Simulation summary

Ti4GeC2P [P-6m2] (on the lattice of Hf4GeC2P) was studied in GGA-PBEsol (remark: doubtful: the average over energy may be far from the value at the Fermi level itself, and can even change the other way), where its density of electronic states g(E) within roughly 0.2 eV on either side of the Fermi level equals 0.425 states/eV per atom.
Ni<sub>3</sub>In<sub>2</sub>Ge [P6/mmm] was studied in MACE-MPA-0 (machine-learned potential), where its formation energy equals -0.16 eV per atom.